First-principles data

We ran r2SCAN+rVV10 on Cu(111) (Fm-3m) deposited on SrGa2Te4(110) (Cccm), coincidence cell 2 and found that its shortest nearest-neighbour distance across the interface is 2.39 Å and its interface dipole potential step ΔV is -0.238 eV.